Simulation summary

At the r²SCAN level, osmium monosilicide (No. 221) shows a formation energy of -0.3 eV/atom. Experimentally, OsSi (P213) has a formation enthalpy of -65.2 kJ/mol (298 K).
According to r²SCAN, PbInGe4N7 (No. 159) has a magnetic moment of 0.0 μB/atom.
According to r2SCAN+rVV10, Mg10Sb2Te7 (Imm2) has a calculated band gap of 2.3 eV.
According to r2SCAN+rVV10, In5N4 (No. 160) has a magnetic moment of 0.0 μB/atom.
At the r²SCAN level, Ag2HgSnTe3S(010) surface (No. 8) (remark: on (010), C next to Ag, H to Ag and Te) shows a barrier to splitting adsorbed CH4 in r2SCAN of 2.21 eV, a barrier to splitting gaseous CH4 in r2SCAN of 2.1 eV and a transition-state energy for splitting CH4 in r2SCAN of 2.10 eV.
According to r²SCAN, barium dititanate (No. 62) has a shear modulus of 30 GPa and a Young's modulus of 77 GPa.
At the r²SCAN level, ScHf5N4 (C2/m) shows a formation energy of -1.6 eV/atom.
According to GGA-PBEsol, La3BN3 (P4/mmm) has a formation energy of -1.3 eV/atom.
According to r²SCAN, bismuth niobate(121) surface (No. 15) has a surface energy of 0.5 J/m2.
At the r2SCAN+rVV10 level, BaAu2Te2 (Fmmm) shows a calculated band gap of 0.8 eV.
At the r²SCAN level, the (2-1-12) surface of CsNbTeO6 (P312) shows a surface energy of 0.5 J/m2.
At the r2SCAN, for its lowest face level, B1 hafnium carbide shows a surface energy of 1.86 J/m² and a work function of 4.16 eV. In experiments on it, the work function is 3.3 eV (approximate value).
At the r²SCAN level, zirconium monosulfide (No. 12) shows a magnetic moment of 0.0 μB/atom.
At the r2SCAN+U level, CuMn2AlO6 (No. 12) (remark: the magnetic order is undecided) shows a largest atomic moment of 2.70 μB, a magnetisation of 0.59 T and a lead of parallel spins over the best other order of 1 meV per magnetic atom.
At the the study of a defect (r2SCAN, against HSE06's band edges) level, interstitial Ne in BaMgO2 (P3121) shows a defect's formation energy in mid-gap, under the growth that favours it of 0.72 eV and an interstitial's formation energy in mid-gap, from its element of 0.72 eV.
According to r²SCAN, TaIr4Ge (P21/m) has a magnetic moment of 0.0 μB/atom.